DFT results

Calculations on ZnAsP [#24] with r2SCANh yield a calculated band-gap energy of 1.40 eV. With DFT-HSE06, we obtain for Na3AsS4 [I-43m] a calculated band-gap energy of 2.64 eV.